Computed values

KAsF6 in C2/m, (010) surface, 11.5 Å film | HSE06 | theoretical band gap: 8.34 eV
PdCoGe in P-62m, #189, Fe-for-Co substitution (FeCo), site fraction 1/9 | PBEsol+DMFT (remark: not the ground state) | largest persistent d-electron local moment in the paramagnet: 2.637 μB | maximum short-time (τ = 0) d-shell moment: 2.778 μB
SrO2 in Cmcm, #63 | HSE06 | theoretical widest band gap in the vicinity of the Fermi level: 4.405 eV | theoretical E_LUMO − E_HOMO: 4.405 eV
MgRh2NiC in P4/mmm, #123, Ag-for-Rh substitution (AgRh), site fraction 1/12 | r2SCAN | substitution energy: 1.98 eV
TaPd5Al4 in P4/mmm, #123, (101) surface plane, thickness t = 8.7 Å | r2SCAN | E_surf: 1.90 J m-2
Hf3SnN2 in P6_3/mmc, #194, neutral Sn-on-Hf antisite (SnHf) (6-fold site), supercell of 36 atoms | mBEEF | density of states N(E) averaged over approximately E_F ± 0.4 eV: 0.277 states/eV per atom
MgHg3Te4 in I-42m, #121 | HISS | theoretical widest band gap in the vicinity of the Fermi level: 1.105 eV | theoretical E_LUMO − E_HOMO: 1.105 eV
Ti2TaSi6 in C222, #21, vanadium-for-Ta substitution, site fraction 1/4 | r²SCAN+SOC (remark: doubtful: it includes the strain energy of another functional's geometry) | substitution energy: 0.20 eV